RuCp2 adsorbed on fluorinated MgO(111), with 13.1 bridging F per nm² (coverage 1.09 per nm², intact) was studied in RPBE-D3//r²SCAN+rVV10 (remark: not checked against measurements), where its adsorption energy (negative if bound) equals -0.40 eV.
ZnO (space group P63mc) with 1.39% Mo occupancy of the Zn sites (5.9×10²⁰ Mo atoms per cm³) (neutral impurities periodically arranged on sites of 3m symmetry, undoped crystal's r2SCAN cell dimensions, no spin-orbit interaction) was studied in DFT (r2SCAN) (remark: not checked against measurements), where its Fermi level above the conduction band edge (undoped host with as many electrons in rigid bands) equals 1.216 eV and its density of states at the Fermi level (undoped host with as many electrons in rigid bands) equals 2e+21 per eV per cm³.
antipolar orthorhombic (Pbca) HfO2 with Y on 6.25% of the cation sites and Nb on 6.25% of the cation sites (clamped to the polar phase's (001) plane at 0% biaxial strain, in its own lowest orientation, one quasi-random Hf28Y2Nb2O64 cell) was studied in DFT-PBEsol (remark: not checked against measurements), where its energy relative to the polar Pca21 film equals -13.7 meV per formula unit.
Within hybrid DFT (HSE06), a calcium–gallium defect pair (Ca_{Al}–Ga_{Al}) in AlN (charge +1, spin 1, about C1 symmetry, nucleus: Al with 4 N at 1.86 to 1.91 Å, 5.27 Å from the atom with the most spin) (remark: the isotropic part lacks core polarization) is found to have a principal ²⁷Al hyperfine value (smallest in size) of -11.7 MHz, a principal ²⁷Al hyperfine value (middle in size) of -13.1 MHz and a principal ²⁷Al hyperfine value (largest in size) of -13.3 MHz.
A Si atom (bonded to 4 O at 1.58 to 1.73 Å; 2.6 Å from the defect's centre; 0.7 Å into the amorphous SiO2 from the interface) at an O vacancy (charge +2; 1.9 Å into the amorphous SiO2 from the interface) in a stack of monoclinic HfO2(001) on amorphous SiO2 was studied in HSE06 ΔSCF (remark: atoms' shifts narrowly missed their lab check; one small model of the interface; includes a wider rearrangement of the stack; the frozen core made Si's shifts 12% too large in test molecules; not converged with the cell's size), where its core-level Si 2p binding-energy shift (relative to the mean line inside the amorphous SiO2 without the defect) equals -0.14 eV.
Within LAK on r²SCAN geometries, a Zn atom (bonded to 4 O at 1.89 to 2.08 Å) in amorphous InZnO_x (In/Zn = 1/2) (quenched, defect-free, sample ID 7) (remark: such values missed their lab check; a learned potential made the glass) is found to have a quadrupole coupling C_Q of ⁶⁷Zn of -26.0 MHz.
Ordered Cr-for-Ti substitution (1 per 8 Ti sites) in NTi (space group #225) (neutral Ti7CrN8 cell of symmetry Fm-3m, in tension along [100], other stresses relaxed) was studied in DFT (r2SCAN) (remark: the structure may change to another form before the highest stress; the magnetic moment jumps along the path), where its distance between the Cr-N neighbours that the load stretches most (at 7.5% tensile strain) equals 2.300 Å, its distance between the Cr-N neighbours that the load stretches most (at 10% tensile strain) equals 2.454 Å, its distance between the Cr-N neighbours that the load stretches most (at 12.5% tensile strain) equals 2.541 Å, its distance between the Cr-N neighbours that the load stretches most (at 15% tensile strain) equals 2.621 Å, its distance between the Cr-N neighbours that the load stretches most (at 17.5% tensile strain) equals 2.690 Å and its distance between the Cr-N neighbours that the load stretches most (at 20% tensile strain) equals 2.762 Å.
a slab model of the monoclinic Hf0.5Zr0.5O2 (001) surface (P21/c, free-standing, 6 cation layers) (Hf and Zr in alternate planes, 2×1 cell, bare, doped with 1 Ti for Hf per 53 Å² cell, dopants in the middle layers) was studied in r²SCAN+rVV10 (remark: not checked against measurements), where its solution energy (taking up rutile TiO2 and giving off monoclinic HfO2) equals 0.241 eV per Ti.
Within DFT (r2SCAN), an O atom (bonded to 1 Ga and 3 Zn; 3.03 Å from the defect) at interstitial H (charge -1; as a hydroxyl; nearest metals Zn at 2.2 Å, Zn at 2.4 Å, Zn at 2.4 Å, Zn at 2.4 Å and Zn at 2.7 Å) in amorphous GaZnO_x (Ga/Zn = 1/2) (remark: such values missed their lab check; a learned potential made the glass; metals trap two of the electrons, and in HSE06 such forms are almost never as stable as charge +1; includes a lasting rearrangement of the glass) is found to have a quadrupole coupling C_Q of ¹⁷O of -2.20 MHz and a field-gradient asymmetry η of 0.61.
ligand release Al(CH3CH(CH2)CH3)F* → AlF* + CH3CH(CH2)CH3* on the Al-terminated D023 ZrAl3(110) slab was studied in harmonic transition-state theory on RPBE//rev-vdW-DF2, where its log10 of the forward rate constant in s⁻¹ (200 °C) equals 6.7, its log10 of the forward rate constant in s⁻¹ (300 °C) equals 7.8, its log10 of the forward rate constant in s⁻¹ (400 °C) equals 8.5 and its log10 of the backward rate constant in s⁻¹ (300 °C, per site at unit coverages) equals 10.4.
A surface O atom (bonded to 2 Si, and to Hf of the adsorbate; level with the adsorbate-free surface's top heavy atom; one of 2 alike) beside the adsorbed product of the step HfCl4 → HfCl3* + Cl* on clean (0001) surface of α-quartz SiO2, reconstructed into siloxane bridges (adsorption density 0.70 nm⁻²) was studied in r²SCAN ΔSCF on r²SCAN+rVV10 geometries (remark: its lab check passed, but had no case like this; the product may have lower forms), where its core-level O 1s binding energy (from the vacuum level of the adsorbate-free surface, calibrated to one measured line) equals 538.99 eV, its core-level O 1s binding-energy shift (relative to the substrate's own line) equals 0.68 eV, its initial-state part of the O 1s shift (relative to the substrate's own line) equals 0.75 eV and its final-state (screening) part of the O 1s shift (relative to the substrate's own line) equals -0.07 eV.
A silver-for-zirconium substitution in m-O2Zr (spin-polarized, total moment 1 μB at charge state +2 and 0 μB at charge state +1, not the lowest-energy structure but a metastable one at charge state +1) was studied in HISS (remark: the same atoms are lower as another defect; such values missed their lab check), where its emission width at 0 K (electron capture at charge +2) equals 0.58 eV.
Within ωB97X-D3(BJ), an intermediate in the gas-phase formation of PtH(CH2CHCH2) and AlH2(CH2CHCH2) from Pt(CH2CHCH2)2 and AlH3 via ligand exchange (singlet state, old and new bonds both present) is found to have an entropy at 298 K and 1 bar relative to the separated reactants of -142.3 J/(mol K), a Pt-Al distance (additional bond between the two reactants) of 2.60 Å, a Pt-Al Mayer bond order (additional bond between the two reactants) of 0.39 and a total Hirshfeld charge on the first reactant's atoms of 0.19 e.
An O atom (neighbours Ga at 1.82 Å (which has 3 O), Zn at 2.00 Å (4 O), In at 2.11 Å (5 O); 2.86 Å from the defect) at an O vacancy holding one H (charge 0; as H on metal; the missing O was bonded to 1 In, 2 Ga and 1 Zn; nearest metals Ga at 1.9 Å, Zn at 2.1 Å, Ga at 2.5 Å, In at 2.7 Å and Ga at 3.3 Å) in amorphous In-Ga-Zn-O (In:Ga:Zn = 2:3:1) was studied in HSE06 on r²SCAN geometries (remark: a learned potential made the glass; it may ionize in a larger cell; this form is never the stable one in HSE06), where its net s spin on the atom (in its PAW sphere) equals 0.006 electrons and its net p spin on the atom (in its PAW sphere) equals 0.034 electrons.
Within DFT-PBEsol, cobalt at a coherent Σ3 (111)[1-10] twin boundary in face-centered cubic rhodium (Rh-site substitution, solute areal density 1.33 nm⁻²) is found to have a magnetic moment of the Co solute of 1.75 μB.
Within DFT (r2SCAN), Si-doped AlAs (F-43m, 6.25% of As sites substituted, 1.4×10²¹ cm⁻³) (regularly spaced neutral dopants, constrained to the pristine r2SCAN cell) (remark: the same calculation in HSE06 missed its lab check) is found to have a change from spin-orbit coupling in the optical effective mass (undoped host with as many holes in rigid bands) of 22 %.
the reaction CH3OH* → CH3O* + H* on Ru(0001) precovered with 1.3 (Cp) per nm² (1.59 nm² cell) was studied in r²SCAN+rVV10//rev-vdW-DF2 (remark: the same calculation in rev-vdW-DF2 missed its lab check on clean surfaces' barriers), where its activation barrier from the adsorbed reactant equals 0.67 eV and its reverse activation barrier from the separately adsorbed products equals 1.42 eV.
Within LDA + Kubo-Greenwood on PBEsol geometries, random substitution of titanium by cobalt in Si2Ti (space group #70) (mean over directions with stationary atoms, defect-to-lattice-site ratio 11.9:100, or 36% of the titanium positions) is found to have a residual resistivity of 222 μΩ cm and a residual resistivity per defect concentration of 19 μΩ cm per % of sites.
An O atom (bonded to 2 In and 2 Ga; to 1 In and 2 Ga without the defect; 2.90 Å from the defect) at interstitial H (charge -1; as a hydroxyl; nearest metals Ga at 2.4 Å, Ga at 2.6 Å, Ga at 2.6 Å, In at 2.7 Å and In at 3.4 Å) in amorphous InGaO_x (In/Ga = 1/1) was studied in DFT (r2SCAN) (remark: not checked against measurements; a learned potential made the glass; metals trap two of the electrons, and in HSE06 such forms are almost never as stable as charge +1; without the cell's charged background, about 0.2 eV higher per unit of positive charge; with the core hole its sign may differ), where its initial-state O 1s binding-energy shift (relative to its element's mean in the defect-free film) equals 0.34 eV and its initial-state O 1s binding-energy shift (relative to the same atom without the defect) equals 0.73 eV.
Within DFT (r2SCAN), a Si dangling bond (backed by two Si and one Ge, a model of the Pb1 centre) near the interface of SiO2/Si0.5Ge0.5(001) interface with the Si0.5Ge0.5 strained to Si (1.0 Å into the Si0.5Ge0.5 from interface 1, total charge -1, reaction: Si-H + H in a bond of the channel → bare Si + H2) (remark: one path at one site in one model; the bonds that change differ from those named; the products have a lower arrangement; the same calculation in HSE06 missed its lab check) is found to have an energy of the final state relative to the neutral dangling bond alone, H2 in the gas and an electron at the conduction edge of Si0.5Ge0.5 of 0.03 eV.
Within rev-vdW-DF2, HCO/Mo5Si3(110) (Si-terminated) is found to have a shortest bond from adsorbate C to surface Mo of 2.15 Å, a shortest bond from adsorbate O to surface Si of 1.71 Å, a C-H bond length within the adsorbate of 1.10 Å and a C-O bond length within the adsorbate of 1.40 Å.
A Zn atom (bonded to 4 O; to 5 O without the defect; 2.29 Å from the defect) at an O vacancy (charge 0; the missing O was bonded to 1 In and 3 Zn; nearest metals In at 1.9 Å, Zn at 2.0 Å, Zn at 2.3 Å, Zn at 2.4 Å and In at 2.9 Å) in amorphous In-Zn oxide (In:Zn = 1:1) was studied in HSE06 on r²SCAN geometries (remark: such values missed their lab check; a learned potential made the glass; it may ionize in a larger cell), where its quadrupole coupling C_Q of ⁶⁷Zn equals 28.8 MHz.
The etch step *Ga + *NH2 + HF(g) + H2O(g) → *Ga-F + H2O(g) + NH3(g) (HF turning NH2 into NH3, with H2O as the proton's relay) on (NH2 + H)/GaN(10-10) (1 NH2 per top Ga site, 1 H per top N site) (0.99 nm² surface cell) was studied in rev-vdW-DF2//r²SCAN+rVV10 (remark: not checked against measurements), where its co-adsorption energy of both molecules before reaction (negative if bound) equals -1.44 eV, its reaction energy (from the separated reactants to the separated products) equals -0.73 eV, its reaction energy (from the separated reactants to the separated products, at the best site found) equals -0.90 eV and its reaction energy (from the separated reactants to the adsorbed products, before desorption) equals -1.16 eV.
free-standing 1T-PtS2 monolayer with Os at the Pt site was studied in r²SCAN+rVV10 with spin–orbit coupling (remark: such values missed their lab check), where its transition level above valence band (+1/0) equals 0.15 eV, its transition level below conduction band (+1/0) equals 1.86 eV, its transition level relative to the vacuum level (+1/0) equals -6.45 eV, its transition level above valence band (0/-1) equals 1.41 eV, its transition level below conduction band (0/-1) equals 0.60 eV and its transition level relative to the vacuum level (0/-1) equals -5.19 eV.
The band of the symmetric N-C stretch of CH3 bonded to N (mixed with the rock of CH3 bonded to N; one mode per cell) at the reacting site after the step Si-H* + Mo(NtBu)2(NMe2)2 → Si-Mo(NtBu)2(NMe2)* + HNMe2 on H/Si(100)-(2×1) at 1 ML coverage (one H on each dimerized Si) (cell area 1.2 nm²) was studied in DFT-PBEsol (remark: the product may have lower forms), where its harmonic wavenumber equals 976 cm-1.
Within PBEsol on r²SCAN geometries, an iron-for-tantalum substitution in N6Ta5 (space group #193) (most stable of the symmetry-inequivalent sites) (remark: not checked against measurements) is found to have a solution energy (against bulk Fe and bulk Ta) of 1.96 eV.
Within HSE06 on r²SCAN geometries, an O atom (bonded to 3 Ga; 2.23 Å from the defect) at interstitial H (charge +1; as a hydroxyl; nearest metals Ga at 2.4 Å, Ga at 2.4 Å, Zn at 2.4 Å, Ga at 2.8 Å and Zn at 3.1 Å) in amorphous In-Ga-Zn oxide (In:Ga:Zn = 1:4:1) (remark: such values missed their lab check; a learned potential made the glass; the sign means little, as η is near 1) is found to have a quadrupole coupling C_Q of ¹⁷O of -3.93 MHz.
An aluminum–hydrogen defect pair (Al_{La}–H_{i}) in hexagonal La2O3 (charge +1, atom: Al with 4 O at 1.79 to 1.80 Å, part of the defect) was studied in HSE06 ΔSCF on r²SCAN geometries (remark: such values missed their lab check, which had only other elements), where its core-level Al 2p binding-energy shift (relative to Al on La's site at charge 0) equals 0.01 eV.
the reaction of one gaseous Pt(CH3)2(CO)2 with one gaseous O2 to give solid platinum plus 4 gaseous CO and 3 gaseous H2 was studied in r²SCAN+rVV10//rev-vdW-DF2 (remark: this method missed its lab check, putting depositions too far uphill), where its electronic reaction energy equals 0.31 eV, its reaction free energy with each gas at 1 bar (200 °C) equals -3.41 eV, its reaction free energy with each gas at 1 bar (300 °C) equals -4.04 eV and its reaction free energy with each gas at 1 bar (400 °C) equals -4.67 eV.
Within DFT (r2SCAN), an O atom (of a hydroxyl; neighbours Ga at 1.87 Å (which has 4 O), Zn at 1.94 Å (4 O); H at 1.002 Å; 1.0 Å from the defect) at interstitial H (charge -1; as a hydroxyl; nearest metals Ga at 2.3 Å, Zn at 2.4 Å, In at 3.0 Å, Ga at 3.1 Å and In at 3.1 Å) in amorphous In-Ga-Zn-O (In:Ga:Zn = 1:1:2) (remark: such values missed their lab check; a learned potential made the glass; it may ionize in a larger cell; metals trap two of the electrons, and in HSE06 such forms are almost never as stable as charge +1) is found to have a quadrupole coupling C_Q of ¹⁷O of 7.12 MHz and a field-gradient asymmetry η of 0.34.
Within rev-vdW-DF2, the band of the Ge-H stretch of GeH bonded to three Ge (one mode per cell) at the reacting site after the step S-H* + MoO2Cl2 → S-MoO2Cl* + HCl on Ge(100)-(2×1) surface made up of H–Ge–Ge–SH dimers with all SH groups on one side of the row (cell area 1.3 nm²) (remark: the product may have lower forms) is found to have a harmonic wavenumber of 1985 cm-1.
Within DFT-PBEsol, an isolated tungsten adatom on the (111) surface of gold subjected to 3% tensile biaxial strain (remark: not checked against measurements; the adatom is metastable, as it's lower once it enters or rearranges the surface) is found to have a hopping diffusion barrier in the easiest direction of 0.310 eV and a barrier for exchange with a surface atom of 0.034 eV.